strontium magnesium zinc silicide SrMgZnSi2 (I-4m2, No. 119) / SCAN / formation energy -0.34 eV/atom
silver scandium tin sulfide AgScSnS4 (Imma, No. 74) / PBEsol / shear modulus (Hill average) 23.28 GPa / Young's modulus (Hill average) 63.23 GPa / Poisson's ratio (Hill average) 0.358 / longitudinal speed of sound in a polycrystal 4.901 km/s / transverse speed of sound in a polycrystal 2.304 km/s / elastic Debye temperature 277.1 K
Al4PAs2Sb (R3m) / HSE06 / calculated band gap 1.07 eV
Cd3Hg3S2Se4 (P1, No. 1) / r²SCAN (remark: doubtful: the gap is so narrow that the bands may be inverted) / hole mass (harmonic mean over directions) 0.096 m_e